At the r²SCAN level, InAl4S7 (Pmn2_1) shows an average In vibrational frequency ωav of 85 1/cm, an average Al vibrational frequency ωav of 328 1/cm and an average S vibrational frequency ωav of 250 1/cm. According to r²SCAN+rVV10, Ba4Fe2S4I5 (I4/m) has an average Ba vibrational frequency ωav of 75 1/cm, an average Fe vibrational frequency ωav of 222 1/cm, an average S vibrational frequency ωav of 235 1/cm and an average I vibrational frequency ωav of 66 1/cm. According to r²SCAN, Ti2GeSi (P21/m) has a mean vibrational frequency of 253 1/cm, a TD derived from the average phonon frequency of 486 K, a maximum phonon gap of 21 1/cm, a zero-point vibrational energy (ZPVE) of 47.1 meV per atom and a specific isochoric heat capacity cv at T = 298 K of 0.444 J/g·K. Experiment gives CdO (NaCl structure, Fm-3m) a Debye temperature of 255 K (diffraction, neutral-atom scattering factors, X-ray Debye-Waller factors). According to r²SCAN, CdO (R3m) has a mean vibrational frequency of 254 1/cm, a TD derived from the average phonon frequency of 488 K, a maximum phonon gap of 140 1/cm, a zero-point vibrational energy (ZPVE) of 47.3 meV per atom and a specific isochoric heat capacity cv at T = 298 K of 0.331 J/g·K. At the r²SCAN level, TaMnRuSn (F-43m) shows an average Ta vibrational frequency ωav of 138 1/cm, an average Mn vibrational frequency ωav of 236 1/cm, an average Ru vibrational frequency ωav of 196 1/cm and an average Sn vibrational frequency ωav of 173 1/cm. At the r²SCAN level, NdY3S6 (P21/m) shows an average Nd vibrational frequency ωav of 107 1/cm, an average Y vibrational frequency ωav of 147 1/cm and an average S vibrational frequency ωav of 231 1/cm. At the r²SCAN+U level, Ca2CrNbO6 (P2_1/c) shows an average Ca vibrational frequency ωav of 208 1/cm, an average Cr vibrational frequency ωav of 319 1/cm, an average Nb vibrational frequency ωav of 261 1/cm and an average O vibrational frequency ωav of 429 1/cm. At the r²SCAN+U+rVV10 level, VNICl3 (P-1) shows an average V vibrational frequency ωav of 305 1/cm, an average N vibrational frequency ωav of 544 1/cm, an average I vibrational frequency ωav of 85 1/cm and an average Cl vibrational frequency ωav of 189 1/cm.